Simulation summary

compound	symmetry	case	method	remark	result
wet chemical oxidation of the Ge-Si bond in SiGe (cluster model Ge(SiH3)(OH)2-SiH3) by aqueous H2SO5	-	multi-step oxidation pathway, 3 extra explicit waters, 1 mol L⁻¹ pre-associated etchant	LC-ωPBE-D3(BJ)/SMD//B3LYP-D4	this method missed its lab check	ΔG of the reactant complex vs. separated reactants (25 °C) 5.9 kJ mol⁻¹; first transition-state free energy with respect to infinitely separated reactants (germanium–oxygen bond formation and hydrogen transfer, 25 °C) 39.8 kJ mol⁻¹; Gibbs free energy change for forming the intermediate adduct from the separated reactants at 25 °C 12.3 kJ mol⁻¹; Gibbs free energy of TS2 (Si–O bond formation, Ge–Si and O–O bond cleavage, H transfer) relative to the separated reactants at 25 °C 111.6 kJ mol⁻¹; free energy of the product complex with respect to the isolated reactants at 25 °C -458.8 kJ mol⁻¹
interstitial hydrogen in amorphous InGaZnO4 quenched at 270 K/ps	-	mean over sites, Fermi level at the conduction band minimum, against ½H2	HSE06 (relaxed in HSE06)	a learned potential made the glass; not checked against measurements; some of its traps are shallow in r2SCAN, and may ionise in a larger cell	formation energy in charge state -1 0.34 eV
gaseous MnH(CO)	-	name: carbonylhydridomanganese	ωB97M-V//ωB97X-D3(BJ)	-	ground state multiplicity M 5
reaction CO* → C* + O* on Si-terminated MnP-type RhSi(011) (axes b < a < c)	-	-	harmonic transition-state theory on optB88-vdW//rev-vdW-DF2	the same calculation in rev-vdW-DF2 missed its lab check on barriers; a much lower path may exist	decadic logarithm of the forward rate coefficient in s⁻¹ at 200 °C -13.0; decadic logarithm of the forward rate coefficient in s⁻¹ at 300 °C -8.6; decadic logarithm of the forward rate coefficient in s⁻¹ at 400 °C -5.5; 300 °C reverse rate constant per site at unit coverages, log10(k/s⁻¹) 4.8; log10 of the reaction probability per incident gas molecule at 300 °C -14.3
GeI4(ads) on clean Cu(111)	-	coverage 1.14 per nm², reacted: split into GeI (on Cu) and 3 × I (on Cu), 3 Ge-I bonds opened	rev-vdW-DF2	-	shortest Ge(adsorbate)-Cu(surface) bond length 2.41 Å
NMe3 adsorbed on amorphous SiO2 with 4.1 OH per nm²	-	coverage 0.69 × 10¹⁴ cm⁻², molecular state	rev-vdW-DF2//r2SCAN+rVV10	the same calculation in r2SCAN+rVV10 missed its lab check; one small patch, and a learned potential made the glass; the surface is metastable, as it has a lower form; at best metastable, as a reacted form is lower in r2SCAN+rVV10	adsorbate binding energy Eb (more negative = stronger binding) -0.94 eV
gaseous ScFCl	-	name: chlorofluoroscandium	ωB97M-V//ωB97X-D3(BJ)	not checked against measurements	IE_ad 7.08 eV
wurtzite-structure AlN containing 16.7 at.% zinc and 8.33 at.% tantalum relative to total cations	-	stress-free, one Al36Zn8Ta4N48 SQS, homogeneous ferroelectric reversal along the path through the layered-hexagonal nonpolar reference	r2SCAN	the same calculation in r2SCAN+rVV10 missed its lab check; real films switch at far lower fields	intrinsic coercive field for forward switching, from the steepest slope of the energy path 27.1 MV/cm; backward intrinsic coercive field (maximum-slope estimate from the switching path) 26.7 MV/cm
freestanding (100)-oriented ZrO2 thin film 3 cation layers thick, cut from the ferroelectric orthorhombic Pca2_1 phase	-	polar axis [001], no adsorbates	r2SCAN+rVV10	this method missed its lab check; the film left that phase as it relaxed, and what it became depends on the search	interlayer relaxation between cation layers 1 and 2 relative to the bulk (numbered from the surface, averaged over both faces) 0.9 %
the gas-phase reaction SiMe3(NHSiMe3) + H2O → SiMe2(NHSiMe3)(OH) + CH4	-	-	r2SCAN-D4//PBE0-D3(BJ)	-	reaction enthalpy ΔHr at T = 298 K -115.8 kJ mol⁻¹
substitutional niobium at the Hf site in the 180° polarization domain wall lying on (010) in Pca2_1 HfO2	-	defect of charge +1 at (0, 0, 0) in paraelectric parent coordinates, one per 53 Å² of Pbca-like wall, tetragonal pattern inverted, polar layers unshifted, oxygen traversing the cation plane as the wall advances	r2SCAN+rVV10	not checked against measurements; uncorrected for its images' field, which can attract the wall	barrier to the wall stepping through the defect in the more favourable direction 0.828 eV; energy barrier for the domain wall to step through the defect in the harder direction 0.834 eV; Ea for domain-wall motion past the defect (overall, easy direction) 0.955 eV; maximum cumulative energy rise as the domain wall passes the defect, harder direction 0.955 eV
monoclinic Hf0.5Zr0.5O2, space group P21/c	-	εxx = εyy = -3% referred to the polar phase's (011) plane, this phase's own lowest-energy orientation, one SQS realization, Hf16Zr16O64	r2SCAN+rVV10	-	average Bader charge of Hf 2.73 e; average Bader charge of Zr 2.69 e; average Bader charge of O -1.35 e
amorphous In-Ga-Zn-O (In:Ga:Zn = 2:1:3)	-	In atom (bonded to 6 O at 2.09 to 2.47 Å), defect-free, melt-quenched sample 2	HSE06 on r2SCAN geometries	such values missed their lab check, which had only other elements; a learned potential made the glass; the sign means little, as η is near 1	C_Q(¹¹⁵In) -242 MHz
glassy Ga2O3	-	Ga atom (bonded to 4 O; 3.67 Å from the defect) at interstitial H (charge +1; as a hydroxyl; nearest metals Ga at 2.4 Å, Ga at 2.5 Å, Ga at 2.7 Å, Ga at 3.1 Å and Ga at 3.3 Å)	r2SCAN	such values missed their lab check; a learned potential made the glass; includes a lasting rearrangement of the glass; the sign means little, as η is near 1	quadrupole interaction constant C_Q of the ⁷¹Ga nucleus 22.3 MHz; EFG tensor asymmetry 0.98
perovskite polymorph of BaZrO3	-	(001)-oriented film under -3% biaxial strain, space group I4/mcm, pseudocubic setting with a ≤ b	PBEsol on r2SCAN+rVV10 geometries	not checked against measurements	average BEC of Ba along a 2.69 e; site-averaged b-axis Born effective charge of barium 2.69 e; Born effective charge along c averaged over all Ba ions 2.86 e; average BEC of Zr along a 6.23 e; site-averaged b-axis Born effective charge of zirconium 6.23 e; Born effective charge along c averaged over all Zr ions 5.79 e
ferroelectric LiO3Ta	R3c, No. 161	O-site P (P_O)	DD-RSH-CAM	a further charge may be stable; this method missed its lab check	q_max (stable charge states) 7 e; lowest stable charge state -1 e